Simulation summary

| formula | space group | case | theory | density of states within about 0.2 eV of the Fermi energy [states/eV per atom] |
|---|---|---|---|---|
| InTi2Hf3 (010) surface | Cmmm | t_film = 6.6 Å | HSE06 | 1.528 |